Calculated properties

| Compound | Symmetry | System | Functional | Remark | Result |
|---|---|---|---|---|---|
| β-MoSi2 | P6222 | silicon-site platinum, 1-in-18 replacement | HSE06 hybrid DFT | doubtful: it includes the strain energy of another functional's geometry | ΔE_sub 1.1 eV |
| WPtNi2 | I-4m2 | - | DFT (PBEsol) | - | DOS within ~0.2 eV of EF 0.660 states/eV per atom; ⟨vF⟩ 3.128 10⁵ m/s; VRH shear modulus G 113.4 GPa; modulus of elasticity (Hill average) 301.3 GPa; second-order elastic constant C11 368.7 GPa; second-order elastic constant C12 267.7 GPa |
| Cd3S2Se | Pmn21 | cadmium-site gallium (next to 4 S), 1-in-12 replacement | HSE06 hybrid DFT | - | calculated maximum gap around the Fermi energy 1.228 eV; calculated electronic gap between occupied and empty levels 0.000 eV |
| Ag2HgGeSe2Te2 | Fmm2 | - | r2SCAN meta-GGA | - | ΔEf -0.2 eV atom⁻¹ |